First-principles data

baddeleyite-type HfO2, Li interstitial defect (Li_i), net spin 1 μB at charge 0 and 0 μB at charge -1 | HSE (remark: one charge is never the lowest (negative U); such values missed their lab check) | Franck–Condon shift d_FC in charge state 0, from the geometry of charge state -1 0.87 eV | electron–phonon coupling strength (Huang–Rhys factor) in charge state 0, from the geometry of charge state -1 26 | effective vibrational energy ħΩ of the charge 0 state along the 0/-1 configuration coordinate 26 meV | Franck–Condon shift d_FC in charge state -1, from the geometry of charge state 0 0.70 eV | electron–phonon coupling strength (Huang–Rhys factor) in charge state -1, from the geometry of charge state 0 19 | effective vibrational energy ħΩ of the charge -1 state along the 0/-1 configuration coordinate 27 meV